orthorhombic B4 Co2 Os3 Sc2 (space group #55) | DFT (PBE) | cell length a: 8.333 Å | unit-cell parameter b: 9.557 Å | unit-cell edge length c: 3.050 Å
half-Heusler LiZnAs | revPBE | harmonic mean of the directional hole effective masses: 0.097 m_e | Voigt–Reuss–Hill shear modulus: 38.22 GPa | aggregate Young's modulus Y (VRH): 91.76 GPa | C11: 96.45 GPa | C12: 28.32 GPa
monoclinic Bi4 Mg1 O12 Zn1 (space group #6), biaxial ε∥ = +1.6%, (001) plane | PET-OMat-S+D3(BJ) (machine-learned potential) | strain energy Es: 4.211 meV/atom | avg. in-plane stress (+ = tension): 2.954 GPa
monoclinic Co1 Fe3 Pd3 (space group #8), same cell size and shape as Fe3CoNi3 | DFT (PBEsol) | mean nearest-neighbour distance: 2.414 Å | average Pd-site bond length (12 nearest neighbors): 2.491 Å
MgS (space group P63mc), -1% uniaxial strain along [1-100] | DFT (PBE) | strain energy Es: 0.398 meV/atom | uniaxial stress (tension positive): -0.551 GPa
Th5Sb3 (space group P63/mcm), at 4 GPa | DFT (PBEsol) | density of electronic states g(E) within roughly 0.4 eV on either side of the Fermi level: 1.071 states/eV per atom
KNaH2S2 (space group Pm), -1.5% biaxial strain in the (001) plane | PET-OMat-S (machine-learned potential) | strain energy Es: 0.477 meV/atom | avg. in-plane stress (+ = tension): -0.262 GPa
orthorhombic Pb8 S1 Te7 (space group #47) | PET-OMAD-S (machine-learned potential) | ΔHf: -0.38 eV/atom
rhombohedral Pd4 S5 Se3 (space group #146), biaxial ε∥ = +2%, (10-10) plane | PET-OMat-S (machine-learned potential) | cell volume per atom: 19.0 Å^3/atom
tetragonal Fe3 Ir1 Ni1 Pt1 (space group #99) | SevenNet-l3i5 (machine-learned potential) (remark: not the ground state; without LO-TO splitting) | maximum zone-center phonon frequency (no LO-TO splitting): 355 1/cm
tetragonal Ba1 Cr1 S2 (space group #129) | DFT (PBE) | net magnetization: 0.99 Bohr magnetons per atom
trigonal Al3 La2 O9 Y1 (space group #164), +1.6% [11-20] uniaxial strain | AM05 | harmonic mean of the directional hole effective masses: 0.854 m_e